DFT results

Crystal  Space group  System  Method  Remark  Result
VPdAu (110) surface  I4mm  thickness t = 7.8 Å  r²SCAN  -  mean density of states in a window of roughly ±0.2 eV centred on EF 0.716 states/eV per atom; spin polarization around the Fermi energy 52.60 %; largest local spin magnetic moment μ_spin 2.342 μ_B
Sc4AuGa3  P4/mmm  -  PBEsol  -  mean density of states in a window of roughly ±0.2 eV centred on EF 0.722 states/eV per atom; G_Hill 38.36 GPa; Young's modulus (Voigt–Reuss–Hill average) 101.0 GPa; c11 117.2 GPa; c12 79.46 GPa; c13 80.83 GPa
Mg2Sc2Co  I4/mmm  -  r²SCAN  -  mean density of states in a window of roughly ±0.2 eV centred on EF 0.328 states/eV per atom; spin polarization around the Fermi energy 35.96 %; largest local spin magnetic moment μ_spin 1.472 μ_B
TiRhPtZn (100) surface  I-4m2  thickness t = 4.0 Å  HSE06  -  mean density of states in a window of roughly ±0.2 eV centred on EF 0.521 states/eV per atom
La2PtGa (010) surface  P21/m  thickness t = 8.6 Å  r²SCAN  -  mean density of states in a window of roughly ±0.2 eV centred on EF 0.987 states/eV per atom
yttrium disilicide  -  thin (10-11)-oriented layer, about 8 Å thick, with gallium in place of the outermost silicon  N12  -  mean density of states in a window of roughly ±0.2 eV centred on EF 0.453 states/eV per atom
SrCaAu2Zn2  P-3m1  -  r2SCAN+SOC  -  mean density of states in a window of roughly ±0.2 eV centred on EF 0.523 states/eV per atom
Co4Ni (110) surface  I4/m  thickness t = 11.6 Å  MS0  -  mean density of states in a window of roughly ±0.2 eV centred on EF 0.814 states/eV per atom; spin polarization around the Fermi energy -65.33 %; largest local spin magnetic moment μ_spin 2.042 μ_B
Mg2Si  P4/nmm  (100) surface, 8.3 Å film  sX-LDA  -  mean density of states in a window of roughly ±0.2 eV centred on EF 0.181 states/eV per atom
orthorhombic Ti3Sn (010) surface  -  thickness t = 5.2 Å  r²SCAN  -  mean density of states in a window of roughly ±0.2 eV centred on EF 1.783 states/eV per atom
MoRuNi  -  thin (010)-oriented layer, ~8 Å thick, indexed on the ordered crystal's axes, outermost Ni replaced by Cu  LDA  -  mean density of states in a window of roughly ±0.2 eV centred on EF 0.781 states/eV per atom
CaNi2In2  I4/mmm  (100) surface, 8.6 Å film  HSE06  -  mean density of states in a window of roughly ±0.2 eV centred on EF 0.465 states/eV per atom
WRh2 (001) surface  I41/amd  thickness t = 5.7 Å  SG4  -  mean density of states in a window of roughly ±0.2 eV centred on EF 1.252 states/eV per atom
GST124 (10-11) surface  R-3m  thickness t = 11.0 Å  PBEsol  -  mean density of states in a window of roughly ±0.2 eV centred on EF 0.260 states/eV per atom
Zr2MnRh  -  thin (110)-oriented layer, about 11 Å thick, with iron in place of the outermost manganese  HSE06  -  mean density of states in a window of roughly ±0.2 eV centred on EF 0.447 states/eV per atom
VMo2 (010) surface  Cmcm  thickness t = 19.5 Å  HSE06  doubtful: the k-mesh, or the interpolation on it, may be too coarse  mean density of states in a window of roughly ±0.2 eV centred on EF 0.493 states/eV per atom
Sc4In2O (001) surface  I4/mmm  thickness t = 7.5 Å  r2SCAN+D3(BJ)-ATM  -  mean density of states in a window of roughly ±0.2 eV centred on EF 0.441 states/eV per atom
Cr3N (11-20) surface  P6322  thickness t = 9.2 Å  r²SCAN  -  mean density of states in a window of roughly ±0.2 eV centred on EF 0.901 states/eV per atom
La9Ga4 (001) surface  I4/m  thickness t = 7.6 Å  HSE06  -  mean density of states in a window of roughly ±0.2 eV centred on EF 0.935 states/eV per atom
Ni4GeSi (100) surface  Pmn21  thickness t = 5.6 Å  LDA  -  mean density of states in a window of roughly ±0.2 eV centred on EF 0.667 states/eV per atom
Nb5Pd4Au (110) surface  P4/mmm  thickness t = 7.9 Å  BEEF-vdW  -  mean density of states in a window of roughly ±0.2 eV centred on EF 1.037 states/eV per atom
YHf4Ru5 (110) surface  P4/mmm  thickness t = 4.6 Å  LDA  -  mean density of states in a window of roughly ±0.2 eV centred on EF 0.907 states/eV per atom
kotulskite (palladium monotelluride)  -  (10-10) facet, thickness t = 7.2 Å  r²SCAN  -  mean density of states in a window of roughly ±0.2 eV centred on EF 0.497 states/eV per atom
Zr3Ir2RhAl3  P-62m  (10-10) surface, 18.3 Å film  r2SCAN+SOC  -  mean density of states in a window of roughly ±0.2 eV centred on EF 0.622 states/eV per atom